Simulation summary

1. Li2PtCl6 (R-3): HSE06+D3 calculated smallest direct band-gap energy E_g,dir 3.59 eV, mass density 3.85 g/cm³, decomposition energy ΔE_d (compound minus competing phases) -68 meV/atom
2. ZrSn2O6 (Pbcn): DFT-r2SCAN E_f -2.5 eV atom⁻¹